{"compound": "Y2ZnTe", "space_group": "R-3m", "method": "r2SCAN+rVV10", "absorption of a small sphere in water (400 to 700 nm) [μm²/μm³]": 19, "absorption of a small sphere in water (700 to 1350 nm) [μm²/μm³]": 10}
{"compound": "BaCaRh4", "space_group": "F-43m", "method": "r2SCAN", "absorption of a small sphere in water (400 to 700 nm) [μm²/μm³]": 21, "absorption of a small sphere in water (700 to 1350 nm) [μm²/μm³]": 4.0}
{"compound": "MoRu3P2", "space_group": "Pmc2_1", "method": "r2SCAN", "absorption of a small sphere in water (400 to 700 nm) [μm²/μm³]": 10, "absorption of a small sphere in water (700 to 1350 nm) [μm²/μm³]": 2.6}
{"compound": "MgPd4Ag", "space_group": "C2/m", "method": "r2SCAN", "absorption of a small sphere in water (400 to 700 nm) [μm²/μm³]": 19, "absorption of a small sphere in water (700 to 1350 nm) [μm²/μm³]": 5.9}
{"compound": "Hf2Pd6Au", "space_group": "C2/m", "method": "r2SCAN", "absorption of a small sphere in water (400 to 700 nm) [μm²/μm³]": 12, "absorption of a small sphere in water (700 to 1350 nm) [μm²/μm³]": 5.2}
{"compound": "MgAg4Al2", "space_group": "R-3m", "method": "r2SCAN", "absorption of a small sphere in water (400 to 700 nm) [μm²/μm³]": 15, "absorption of a small sphere in water (700 to 1350 nm) [μm²/μm³]": 3.2}
{"compound": "Ca2Rh4Sn3Sb", "space_group": "P-4m2", "method": "r2SCAN", "absorption of a small sphere in water (400 to 700 nm) [μm²/μm³]": 28, "absorption of a small sphere in water (700 to 1350 nm) [μm²/μm³]": 5.0}
{"compound": "Ca3Ag5Ga6", "space_group": "Immm", "method": "r2SCAN", "absorption of a small sphere in water (400 to 700 nm) [μm²/μm³]": 18, "absorption of a small sphere in water (700 to 1350 nm) [μm²/μm³]": 3.8}
{"compound": "BaAgSe2", "space_group": "P4/nmm", "method": "r2SCAN+rVV10", "absorption of a small sphere in water (400 to 700 nm) [μm²/μm³]": 9.5, "absorption of a small sphere in water (700 to 1350 nm) [μm²/μm³]": 24}
{"compound": "BaMg2Zn2Sn2", "space_group": "R-3m", "method": "r2SCAN", "absorption of a small sphere in water (400 to 700 nm) [μm²/μm³]": 9.2, "absorption of a small sphere in water (700 to 1350 nm) [μm²/μm³]": 3.2}
{"compound": "Mg14ZnSn", "space_group": "Amm2", "method": "r2SCAN", "absorption of a small sphere in water (400 to 700 nm) [μm²/μm³]": 5.2, "absorption of a small sphere in water (700 to 1350 nm) [μm²/μm³]": 1.3}
{"compound": "Ni3VTe4", "space_group": "P-43m", "method": "r2SCAN", "absorption of a small sphere in water (400 to 700 nm) [μm²/μm³]": 20, "absorption of a small sphere in water (700 to 1350 nm) [μm²/μm³]": 6.9}
{"compound": "Ni3RuAl4", "space_group": "P4/mmm", "method": "r2SCAN", "absorption of a small sphere in water (400 to 700 nm) [μm²/μm³]": 23, "absorption of a small sphere in water (700 to 1350 nm) [μm²/μm³]": 7.3}
{"compound": "Zr4Ru5In", "space_group": "P4/mmm", "method": "r2SCAN", "absorption of a small sphere in water (400 to 700 nm) [μm²/μm³]": 9.1, "absorption of a small sphere in water (700 to 1350 nm) [μm²/μm³]": 4.2}
{"compound": "HfPtZn", "space_group": "P-62m", "method": "r2SCAN", "absorption of a small sphere in water (400 to 700 nm) [μm²/μm³]": 14, "absorption of a small sphere in water (700 to 1350 nm) [μm²/μm³]": 7.2}
{"compound": "La5SbS4", "space_group": "Immm", "method": "r2SCAN+rVV10", "absorption of a small sphere in water (400 to 700 nm) [μm²/μm³]": 21, "absorption of a small sphere in water (700 to 1350 nm) [μm²/μm³]": 24}
{"compound": "MnP-type RhSb", "method": "r2SCAN", "absorption of a small sphere in water (400 to 700 nm) [μm²/μm³]": 13, "absorption of a small sphere in water (700 to 1350 nm) [μm²/μm³]": 5.1}
{"compound": "Y3Ni2Ir7", "space_group": "R-3m", "method": "r2SCAN", "absorption of a small sphere in water (400 to 700 nm) [μm²/μm³]": 11, "absorption of a small sphere in water (700 to 1350 nm) [μm²/μm³]": 3.1}
{"compound": "Hf2ZrRu", "space_group": "P4/mmm", "method": "r2SCAN", "absorption of a small sphere in water (400 to 700 nm) [μm²/μm³]": 13, "absorption of a small sphere in water (700 to 1350 nm) [μm²/μm³]": 5.3}
{"compound": "V2FeNi9", "space_group": "P4/mmm", "method": "r2SCAN", "absorption of a small sphere in water (400 to 700 nm) [μm²/μm³]": 8.3, "absorption of a small sphere in water (700 to 1350 nm) [μm²/μm³]": 2.3}
{"compound": "V2MnFe", "space_group": "Fm-3m", "method": "r2SCAN", "absorption of a small sphere in water (400 to 700 nm) [μm²/μm³]": 12, "absorption of a small sphere in water (700 to 1350 nm) [μm²/μm³]": 5.9}
{"compound": "La4PtAl", "space_group": "P2_1/m", "method": "r2SCAN", "absorption of a small sphere in water (400 to 700 nm) [μm²/μm³]": 20, "absorption of a small sphere in water (700 to 1350 nm) [μm²/μm³]": 4.3}
{"compound": "Ca3YAl8", "space_group": "P3m1", "method": "r2SCAN", "absorption of a small sphere in water (400 to 700 nm) [μm²/μm³]": 14, "absorption of a small sphere in water (700 to 1350 nm) [μm²/μm³]": 5.5}
{"compound": "PtAu5Zn6", "space_group": "Immm", "method": "r2SCAN", "absorption of a small sphere in water (400 to 700 nm) [μm²/μm³]": 22, "absorption of a small sphere in water (700 to 1350 nm) [μm²/μm³]": 1.1}
{"compound": "TmCo2B2C", "space_group": "I4/mmm", "method": "r2SCAN", "absorption of a small sphere in water (400 to 700 nm) [μm²/μm³]": 17, "absorption of a small sphere in water (700 to 1350 nm) [μm²/μm³]": 4.6}
{"compound": "CoIr2Pd", "space_group": "R-3m", "method": "r2SCAN", "absorption of a small sphere in water (400 to 700 nm) [μm²/μm³]": 10, "absorption of a small sphere in water (700 to 1350 nm) [μm²/μm³]": 1.9}
{"compound": "Pt4SnGe", "space_group": "C2/c", "method": "r2SCAN", "absorption of a small sphere in water (400 to 700 nm) [μm²/μm³]": 16, "absorption of a small sphere in water (700 to 1350 nm) [μm²/μm³]": 4.8}
{"compound": "SbSe", "space_group": "Imm2", "method": "r2SCAN+rVV10", "absorption of a small sphere in water (400 to 700 nm) [μm²/μm³]": 7.6, "absorption of a small sphere in water (700 to 1350 nm) [μm²/μm³]": 3.7}
{"compound": "LaPd2Al3", "space_group": "Cmcm", "method": "r2SCAN", "absorption of a small sphere in water (400 to 700 nm) [μm²/μm³]": 19, "absorption of a small sphere in water (700 to 1350 nm) [μm²/μm³]": 5.7}
{"compound": "LaYGe", "space_group": "I4/mmm", "method": "r2SCAN", "absorption of a small sphere in water (400 to 700 nm) [μm²/μm³]": 17, "absorption of a small sphere in water (700 to 1350 nm) [μm²/μm³]": 5.0}
{"compound": "LaYAu2Ge2", "space_group": "P3m1", "method": "r2SCAN", "absorption of a small sphere in water (400 to 700 nm) [μm²/μm³]": 15, "absorption of a small sphere in water (700 to 1350 nm) [μm²/μm³]": 2.0}
{"compound": "YAgZnAl", "space_group": "F-43m", "method": "r2SCAN", "absorption of a small sphere in water (400 to 700 nm) [μm²/μm³]": 14, "absorption of a small sphere in water (700 to 1350 nm) [μm²/μm³]": 6.1}